Calculated properties

- tetragonal KCoGa6 (P4/mmm): r2SCAN+rVV10 total magnetic moment per atom 0.00 μ_B/atom
- PtSbI (P-1): r2SCAN+rVV10 total magnetic moment per atom 0.00 μ_B/atom
- Bi3AsO6 (P21/m): r2SCAN meta-GGA total magnetic moment per atom 0.00 μ_B/atom
- monoclinic RaLa24As23 (C2): r2SCAN+rVV10 total magnetic moment per atom 0.00 μ_B/atom
- tetragonal Hf2TiTe2 (I4/mmm): r2SCAN+D4 (remark: the magnetic order is undecided) total magnetic moment per atom 0.00 μ_B/atom
- orthorhombic ZnNi4O6 (Cmcm): r2SCAN meta-GGA total magnetic moment per atom 0.00 μ_B/atom
- tetragonal Pd3Al (I4/mmm): r2SCAN meta-GGA total magnetic moment per atom 0.00 μ_B/atom
- Mg27Te23S4 (F-43m): r2SCAN+rVV10 total magnetic moment per atom 0.00 μ_B/atom
- K2Gd4MgHf2O12 (C2/c): r2SCAN meta-GGA (remark: the magnetic order is undecided) total magnetic moment per atom 0.00 μ_B/atom
- monoclinic CuMn2AlO6 (C2/m): r2SCAN+U (remark: the magnetic order is undecided) total magnetic moment per atom 0.60 μ_B/atom
- triclinic Ca11MgGa8Al3Si12AsN36 (P1): r2SCAN meta-GGA total magnetic moment per atom 0.00 μ_B/atom
- orthorhombic KGdHfO4 (Cmcm): r2SCAN meta-GGA total magnetic moment per atom 0.00 μ_B/atom
- rhombohedral Ti2Mo4CoAl (R-3m): r2SCAN meta-GGA total magnetic moment per atom 0.00 μ_B/atom
- CdGeO3 ilmenite (R-3): HSE06 hybrid DFT total magnetic moment per atom 0.00 μ_B/atom
- hexagonal Ni3InAs (P-6m2): r2SCAN meta-GGA (remark: the magnetic order is undecided) total magnetic moment per atom 0.00 μ_B/atom
- LiGdMgSiO4F2 (I41/acd): HSE06 hybrid DFT (remark: the magnetic order is undecided) total magnetic moment per atom 0.00 μ_B/atom
- Ti3Mo4PtB8 (Pmmm): r2SCAN meta-GGA total magnetic moment per atom 0.00 μ_B/atom
- orthorhombic SrMgTaN3 (Cmcm): r2SCAN meta-GGA total magnetic moment per atom 0.00 μ_B/atom
- cubic LiZr3Ni2N (Fd-3m): GGA-PBEsol total magnetic moment per atom 0.00 μ_B/atom
- orthorhombic VSb (Cmcm): r2SCAN meta-GGA total magnetic moment per atom 0.00 μ_B/atom
- trigonal WONH (P3m1): r2SCAN+rVV10 total magnetic moment per atom 0.00 μ_B/atom
- half-Heusler TaIrSn: r2SCAN meta-GGA total magnetic moment per atom 0.00 μ_B/atom
- orthorhombic HfFe6Ge6 (Immm): r2SCAN meta-GGA total magnetic moment per atom 0.00 μ_B/atom
- hexagonal La2BeO4 (P-6m2): r2SCAN+rVV10 total magnetic moment per atom 0.00 μ_B/atom
- tetragonal ThNTe3 (P4/nmm): r2SCAN+rVV10 total magnetic moment per atom 0.00 μ_B/atom
- Ra2PdO3 (Immm): r2SCAN+rVV10 total magnetic moment per atom 0.00 μ_B/atom
- D022 TaNi3: r2SCAN meta-GGA total magnetic moment per atom 0.00 μ_B/atom
- hexagonal LiScO2 (P63/mmc): HSE06 hybrid DFT total magnetic moment per atom 0.00 μ_B/atom
- CsCa3BiTi3Ta2O16 (P-1): r2SCAN meta-GGA total magnetic moment per atom 0.00 μ_B/atom
- GaAl7N8 (Cm): HSE06 hybrid DFT total magnetic moment per atom 0.00 μ_B/atom
- orthorhombic Gd3Si2O8Br (Ima2): r2SCAN meta-GGA total magnetic moment per atom 0.00 μ_B/atom
- Tb2Tc3Ga (R-3m): r2SCAN meta-GGA (remark: 4f moments left out) total magnetic moment per atom 0.00 μ_B/atom